Calculated properties

amorphous 1:1:2 indium-gallium-zinc oxide, O atom (bonded to 1 In, 1 Ga and 1 Zn at 1.82 to 2.26 Å), non-defective cell, melt-quench realization 7 by DFT (r2SCAN) (remark: such values missed their lab check; a learned potential made the glass) -> quadrupole coupling C_Q of ¹⁷O 5.50 MHz, field-gradient asymmetry η 0.51
HCOO on the (110) surface of molybdenum precovered with 1.8 CH2CHCHCH2 species per nm², simulation cell of 1.12 nm² in the surface plane by rev-vdW-DF2 (remark: the layer has a lower arrangement that the search missed) -> net Bader charge on the adsorbate -1.33 e, work function change on adsorption -0.05 eV, highest harmonic wavenumber of the adsorbate 2992 cm-1
amorphous In-Ga-O with In:Ga = 1:1, 36 Ga atoms, non-defective cell, melt-quench realization 7 by DFT (r2SCAN) (remark: such values missed their lab check; a learned potential made the glass) -> mean size of the quadrupole coupling C_Q of ⁷¹Ga (over all) 17.1 MHz, mean size of the quadrupole coupling C_Q of ⁷¹Ga (over the 25 bonded to 4 O) 16.6 MHz, mean size of the quadrupole coupling C_Q of ⁷¹Ga (over the 11 bonded to 5 O) 18.2 MHz
SiHCl3 adsorbed on monolayer WSe2 (freestanding), adsorbed without dissociation, 0.66/nm² by HSE06-D3//r2SCAN+rVV10 (remark: not checked against measurements) -> adsorption energy (negative if bound) -0.64 eV
F-decorated As vacancy near the Al2O3 interface on the In-terminated InAs(001) surface, InAs side, 2.0 Å from interface 1, i.e. the upper (001) face of InAs with cation termination meeting Al2O3 by TASK (remark: one site in one model; one charge is only metastable; includes a wider rearrangement of the stack; its depth differs with its charge; the same calculation in HSE06 missed its lab check) -> transition level above valence band of InAs (+2/+1) 0.65 eV
inverse spinel dizinc stannate [P4122, No. 91], La on the Sn site (La_Sn) by r2SCAN with HSE06 band edges (remark: a lower state may be missing; this method missed its lab check) -> highest stable charge 1 e
amorphous In-Ga-O with In:Ga = 1:5, Ga atom (bonded to 4 O; 2.75 Å from the defect) at interstitial H (charge +1; as a hydroxyl; nearest metals Ga at 2.4 Å, Ga at 2.5 Å, Ga at 2.7 Å, Ga at 2.7 Å and In at 3.5 Å) by DFT (r2SCAN) (remark: not checked against measurements; a learned potential made the glass; includes a lasting rearrangement of the glass; without the cell's charged background, about 0.2 eV higher per unit of positive charge; with the core hole its sign may differ) -> initial-state Ga 1s binding-energy shift (relative to its element's mean in the defect-free film) -0.52 eV, initial-state Ga 1s binding-energy shift (relative to the same atom without the defect) 0.14 eV
m-HfO2(001)/a-SiO2 heterostructure, O atom (bonded to 3 Si at 1.73 to 1.89 Å; 5.3 Å from the defect's centre; 2.9 Å into the amorphous SiO2 from the interface) at an O vacancy (charge +2; 3.4 Å into the amorphous SiO2 from the interface) in a stack by PBEsol ΔSCF on HSE06 geometries (remark: atoms' shifts narrowly missed their lab check; one small model of the interface; atoms move off their sites) -> core-level O 1s binding-energy shift (relative to the same atom without the defect) 2.73 eV, initial-state part of the O 1s shift (relative to the same atom without the defect) 3.17 eV, final-state (screening) part of the O 1s shift (relative to the same atom without the defect) -0.44 eV
wurtzite ZnO [P63mc], Co on Zn's site, charge +1, 4 unpaired electrons by hybrid DFT (HSE06) -> on-site force constant of Co (softest direction) 13.6 eV/Å², on-site force constant of Co (intermediate direction) 13.6 eV/Å², on-site force constant of Co (stiffest direction) 23.1 eV/Å²
SiHI2 adsorbed on Si-terminated tetragonal WSi2(112) precovered with 6.4 CH per nm², 1.24 nm² cell by optB88-vdW//rev-vdW-DF2 (remark: the same calculation in rev-vdW-DF2 missed its lab check on clean surfaces; the surface itself rearranges; the layer rearranges into a higher form than its reference, and a lower one may exist) -> formation energy (against HI(g), SiH4(g) and H2(g)) -2.61 eV
amorphous In-Ga-Zn oxide (In:Ga:Zn = 5:1:6), O atom (bonded to 2 In and 2 Zn at 2.00 to 2.34 Å), defect-free, quenched sample 6 by DFT (r2SCAN) (remark: such values missed their lab check; a learned potential made the glass; the sign means little, as η is near 1) -> quadrupole coupling C_Q of ¹⁷O -2.69 MHz, field-gradient asymmetry η 0.98
wurtzite AlN [P63mc], Hf on Al's site next to interstitial H, charge -1, spin 1/2, about C1 symmetry, nucleus: Al with 4 N at 1.88 to 1.95 Å, 3.01 Å from the atom with the most spin by DD-PBE0 on HSE06 geometries -> quadrupole coupling eQVzz/h of ²⁷Al -2.63 MHz, net spin on the atom (in its Voronoi cell) 0.140 electrons
amorphous Ga-Zn-O with Ga:Zn = 2:1, Ga atom (bonded to 4 O; 2.34 Å from the defect) at interstitial H (charge -1; as H on metal; nearest metals Ga at 1.6 Å, Zn at 2.1 Å, Ga at 2.3 Å, Ga at 2.9 Å and Ga at 3.1 Å) by HSE06 on r2SCAN geometries (remark: such values missed their lab check; a learned potential made the glass; usually not the lowest form at this charge; includes a lasting rearrangement of the glass) -> quadrupole coupling C_Q of ⁷¹Ga 23.8 MHz
gas-phase oxidative addition TaHCp2 + HCl → TaH2Cp2Cl by ωB97X-D3(BJ) (remark: the path may end in a higher isomer of the product) -> reaction entropy at 298 K and 1 bar -162.4 J/(mol K), zero-point contribution to the reaction enthalpy 16.2 kJ/mol
wurtzite ZnO with Na on 4.17% of the cation sites and Al on 4.17% of the cation sites, stress-free, one quasi-random Zn44Na2Al2O48 cell by HSE06 on r2SCAN+rVV10 geometries (remark: this method missed its lab check) -> calculated band gap (counting any defect levels) 2.59 eV
α-quartz SiO2(0001) with 9.7 geminal silanols per nm², after adding 5.6 HCl per nm², one impact of a neutral 25 eV Ar atom, incident along the normal, on a line that passes 1.41 Å from Cl 2.6 Å above the top and 1.92 Å from H 2.7 Å above the top, slab at 0 K, depths below the host's highest atom, negative above it by r2SCAN molecular dynamics (remark: the total energy wasn't well conserved; one trajectory, not a mean) -> gain in potential energy (at 508.1 fs) 4.47 eV
monoclinic hafnium dioxide, S on the O site adjacent to Zr on the Hf site (S_O–Zr_Hf), charge 0, on the O site with 3 Hf at 2.04 to 2.14 Å, atom: Zr with 6 O at 2.04 to 2.28 Å and 1 S at 2.55 Å, part of the defect by HSE06 ΔSCF on r2SCAN geometries (remark: such values missed their lab check, which had only other elements) -> core-level Zr 3d binding-energy shift (relative to Zr on Hf's site at charge 0) -0.17 eV
wurtzite GaN [P63mc], Mn on Ga's site next to Si on Ga's site, charge +1, spin 2, about Cs symmetry, nucleus: Mn with 4 N at 1.94 to 2.09 Å, part of the defect and with the most spin by r2SCAN on HSE06 geometries (remark: not checked against measurements) -> quadrupole coupling eQVzz/h of ⁵⁵Mn 42.9 MHz
amorphous 4:1:1 indium-gallium-zinc oxide, In atom (bonded to 6 O; 3.83 Å from the defect) at an O vacancy holding one H (charge -1; as H on metal; the missing O was bonded to 2 In, 1 Ga and 1 Zn; nearest metals Zn at 2.0 Å, In at 2.2 Å, In at 2.3 Å, Ga at 2.5 Å and Ga at 3.3 Å) by DFT (r2SCAN) (remark: such values missed their lab check, which had only other elements; a learned potential made the glass; it may ionize in a larger cell; metals trap two of the electrons, and in HSE06 such forms are almost never as stable as charge +1) -> quadrupole coupling C_Q of ¹¹⁵In 170 MHz, field-gradient asymmetry η 0.76
alpha-aluminium oxide, Tc on the Al site (Tc_Al), spin magnetic moments of 2 and 1 μB in charge states 0 and -1, respectively by HISS + one-dimensional multiphonon theory with HSE06 coupling (remark: such values missed their lab check badly, and real capture can be far faster) -> direct multiphonon capture cross-section at 300 K (electron capture at charge 0) 7e-24 cm²
c-boron nitride, W interstitial (W_i), zero net charge by hybrid DFT (HSE06) (remark: from a small supercell, whose images affect the defect strongly) -> distance from W to B (the nearest B) 1.89 Å, stretching force constant between W and B (the nearest B) 30.7 eV/Å², distance from W to B (the 2nd to 3rd nearest B) 1.93 Å, stretching force constant between W and B (the 2nd to 3rd nearest B) 24.3 eV/Å², distance from W to B (the 4th nearest B) 1.96 Å, stretching force constant between W and B (the 4th nearest B) 20.4 eV/Å²
reaction Ni(CH2CHCH2)(Cp)* → Ni(cyclo[CCHCHCHCH])(CH2CHCH2)* + H* on Al/Ni-terminated NiAl(110) precovered with 0.6 Ni(Cp) per nm², simulation cell of 1.64 nm² in the surface plane by harmonic transition-state theory on optB88-vdW//rev-vdW-DF2 (remark: the same calculation in rev-vdW-DF2 missed its lab check on clean surfaces' barriers; an adsorbate's ring lies on the surface, and has nearly left its metal; DFT didn't follow the whole path) -> log10 of the backward rate constant in s⁻¹ (300 °C, per site at unit coverages) 0.8
amorphous InGaZnO4 with a surface OH density of 6.9 nm⁻², surface O atom (bonded to Ga, and to Si of the adsorbate; 0.3 Å below the adsorbate-free surface's top heavy atom; one of 2 alike) beside the adsorbed product of the step O-H* + O-SiH(NMe2)2* → (O)2SiH(NMe2)* + HNMe2 (earlier: SiH(NMe2)3 binds at O-H and loses NMe2 as HNMe2), coverage 0.86 × 10¹⁴ cm⁻² by r2SCAN ΔSCF on r2SCAN+rVV10 geometries (remark: its lab check passed, but had no case like this; one small patch, and a learned potential made the glass; the surface is metastable, as it has a lower form; the product may have lower forms) -> core-level O 1s binding energy (from the vacuum level of the adsorbate-free surface, calibrated to one measured line) 535.57 eV, core-level O 1s binding-energy shift (relative to the substrate's own line) 1.03 eV, initial-state part of the O 1s shift (relative to the substrate's own line) -0.09 eV, final-state (screening) part of the O 1s shift (relative to the substrate's own line) 1.12 eV
amorphous Ga-Zn-O with Ga:Zn = 5:1, O atom (of a hydroxyl; neighbours Ga at 1.89 Å (which has 5 O), Ga at 1.89 Å (4 O); H at 1.001 Å; 1.0 Å from the defect) at interstitial H (charge -1; as a hydroxyl; nearest metals Ga at 2.4 Å, Ga at 2.5 Å, Ga at 2.5 Å, Ga at 2.6 Å and Zn at 2.6 Å) by DFT (r2SCAN) (remark: not checked against measurements; a learned potential made the glass; metals trap two of the electrons; includes a lasting rearrangement of the glass; without the cell's charged background, about 0.2 eV higher per unit of positive charge; with the core hole its sign may differ) -> initial-state O 1s binding-energy shift (relative to its element's mean in the defect-free film) 0.75 eV, initial-state O 1s binding-energy shift (relative to the same atom without the defect) 1.26 eV
zinc-blende SiGe [F-43m, No. 216], B on the Si site adjacent to the F interstitial (B_Si–F_i), an ordered alloy, charge -1, spin 1/2, about C3v symmetry, nucleus: Si with 4 Ge at 2.40 to 2.41 Å, 3.83 Å from the atom with the most spin, mean of 3 alike by r2SCAN on HSE06 geometries (remark: this charge is never the stable one; probably depends on the cell's size; rough, as it's sensitive to the k-mesh; the isotropic part lacks core polarization) -> isotropic ²⁹Si hyperfine coupling a -10.2 MHz, axial ²⁹Si hyperfine coupling b (A∥ = a + 2b) 0.15 MHz
fluorinated (-111) facet of m-ZrO2 carrying 18.0 F per square nanometre, reaction ZrH2* + F* + H2(g) → ZrH3* + HF(g) at a top Zr atom (originally bonded to 6 F; already out on the surface, 6.4 Å from its lattice site), 1.33 nm² cell of a rebuilt version of the surface by r2SCAN+rVV10 (remark: not checked against measurements; includes a rearrangement of the surface; the surface has many rebuilt forms, and lower ones may exist; the surface is metastable, as it has a lower form) -> reaction energy of the ligand's uptake 1.79 eV
non-crystalline Al2O3 layer over a non-crystalline In3GaZn2O8 underlayer, O atom (bonded to 3 Al at 1.73 to 2.07 Å; 4.2 Å into the amorphous Al2O3 from the interface) in a stack by HSE06 ΔSCF (remark: atoms' shifts narrowly missed their lab check; one small model of the interface) -> core-level O 1s binding-energy shift (relative to the mean line inside the amorphous Al2O3) -0.55 eV
bilayer of α-In2Se3-type Al2Te3 (fourfold side up) on α-In2Se3-type Al2Te3 (fourfold side down) in AbBcA CaBbC stacking, stacking listed bottom to top, anions in uppercase by rev-vdW-DF2 with spin-orbit coupling (remark: not checked against measurements) -> valence band maximum relative to the vacuum above (at 0.26 of the way from Γ to M) -4.347 eV, share of the valence band maximum on layer 1 from the bottom 50 %, share of the valence band maximum on layer 2 from the bottom 50 %, conduction band minimum relative to the vacuum above (at M) -3.731 eV, share of the conduction band minimum on layer 1 from the bottom 50 %, share of the conduction band minimum on layer 2 from the bottom 50 %
hexagonal Ti₂AlN [P6₃/mmc, no. 194], Au dopant on a N site by optB86b-vdW on r2SCAN geometries (remark: not checked against measurements) -> solution energy (against bulk Au and N2) 9.08 eV
an As vacancy near the interface of Al2O3 on In0.5Ga0.5As(110), 3.1 Å into the In0.5Ga0.5As from interface 1, the upper (110) face of In0.5Ga0.5As against Al2O3, at a site bonded to 2 Ga + 2 In by TASK (remark: one site in one model; includes a wider rearrangement of the stack; not converged with the cell's size; the same calculation in HSE06 missed its lab check) -> transition level above valence band of In0.5Ga0.5As (+1/0) 0.34 eV, transition level above valence band of In0.5Ga0.5As (0/-1) 0.45 eV
cubic Y2O3 [Ia-3], N on O's site next to a vacancy of Y, charge 0, spin 1, on the Y site with 6 O at a mean 2.28 Å, about C1 symmetry, nucleus: N with 1 O at 1.26 Å and 2 Y at 2.70 to 2.75 Å, part of the defect and with the most spin by PBEsol on HSE06 geometries -> isotropic ¹⁴N hyperfine coupling a 12.8 MHz, axial ¹⁴N hyperfine coupling b (A∥ = a + 2b) -16.7 MHz, quadrupole coupling eQVzz/h of ¹⁴N 2.16 MHz, net spin on the atom (in its Voronoi cell) 1.266 electrons
ZrSiO4 in non-crystalline form, one Ne atom, at rest in the lowest-energy site of one cell, centered 2.55 Å from the nearest atom of the pristine glass, shortest contact Ne–O 2.64 Å by r2SCAN+rVV10 (remark: a learned potential made the glass) -> harmonic wavenumber of the guest with the glass held still (highest mode) 170 cm-1, harmonic wavenumber of the guest with the glass held still (2nd highest mode) 90 cm-1, harmonic wavenumber of the guest with the glass held still (3rd highest mode) 70 cm-1